We ran HSE06 on a slab cut parallel to the (100) plane of LaAgAsF (film thickness ~8 Å, plane indexed on the ordered lattice) and found that its calculated band gap is 0.32 eV.